- Ba2CdBi2 [Cmc21]: PET-OMat-S (machine-learned potential) (remark: without LO-TO splitting) highest-frequency Γ mode without LO–TO splitting 107 1/cm
- Mn2Fe3Pt5 [P4/mmm]: MACE-MPA-0 (machine-learned potential) (remark: not the ground state; without LO-TO splitting) highest-frequency Γ mode without LO–TO splitting 244 1/cm
- GaW₃C₂ [P6₃/mmc, no. 194]: HSE06 (remark: without LO-TO splitting) highest-frequency Γ mode without LO–TO splitting 676 1/cm
- PtCu₄Ag₂ [Imm2, no. 44]: EAM (force field) (remark: without LO-TO splitting) highest-frequency Γ mode without LO–TO splitting 233 1/cm
- Nb₂VSi₂C₅ [P3m1, no. 156]: PET-OMat-S (machine-learned potential) (remark: without LO-TO splitting) highest-frequency Γ mode without LO–TO splitting 740 1/cm
- TiCrN [P4/nmm]: HSE03 (remark: without LO-TO splitting) highest-frequency Γ mode without LO–TO splitting 638 1/cm
- Ni₂CrMg₅O₈ [P4/mmm, no. 123]: MACE-MPA-0 (machine-learned potential) (remark: without LO-TO splitting) highest-frequency Γ mode without LO–TO splitting 503 1/cm
- CoSr₂O₃H [Immm, no. 71]: PBEsol (remark: without LO-TO splitting) highest-frequency Γ mode without LO–TO splitting 1009 1/cm
- MnFe2Co2 [Fmm2]: MEAM (force field) (remark: without LO-TO splitting) highest-frequency Γ mode without LO–TO splitting 296 1/cm
- InAlSi₂Te₆ [P312, no. 149]: MACE-MPA-0+D3(BJ) (machine-learned potential) (remark: without LO-TO splitting) highest-frequency Γ mode without LO–TO splitting 493 1/cm
- Mn₄P₃ [C2/m, no. 12]: PET-OMat-S (machine-learned potential) (remark: without LO-TO splitting) highest-frequency Γ mode without LO–TO splitting 468 1/cm
- LiMgSrSi₂ [P4₂/mmc, no. 131]: PET-OMat-S (machine-learned potential) (remark: without LO-TO splitting) highest-frequency Γ mode without LO–TO splitting 394 1/cm
- NiPdCs₂H₆ [P-3m1, no. 164]: MACE-MPA-0 (machine-learned potential) (remark: without LO-TO splitting) highest-frequency Γ mode without LO–TO splitting 1352 1/cm
- Rh₃TiB [Pm-3m, no. 221]: PBEsol (remark: without LO-TO splitting) highest-frequency Γ mode without LO–TO splitting 636 1/cm
- GaGe [F-43m, no. 216]: PET-OMat-S (machine-learned potential) (remark: without LO-TO splitting) highest-frequency Γ mode without LO–TO splitting 166 1/cm
- Ni3Cu4 [R3m]: PET-OMat-S (machine-learned potential) (remark: without LO-TO splitting) highest-frequency Γ mode without LO–TO splitting 283 1/cm